- aluminium nitride, S_N-Ti_Al complex, charge 0, spin 1, about C3v symmetry, nucleus: Al with 4 N at 1.89 to 1.93 Å, 4.35 Å from the atom with the most spin: r2SCAN on HSE06 geometries ²⁷Al C_Q 3.54 MHz, spin density integrated over the atom's Voronoi cell 0.006 electrons
- θ-aluminium oxide, F_O-Hf_Al complex, charge -1, spin 1/2, on the O site with 3 Al at a mean 1.83 Å and the Al site with 6 O at a mean 1.93 Å, about C1 symmetry, nucleus: Al with 6 O at 1.85 to 1.98 Å, 3.15 Å from the atom with the most spin: PBEsol on HSE06 geometries ²⁷Al C_Q -1.62 MHz, spin density integrated over the atom's Voronoi cell 0.006 electrons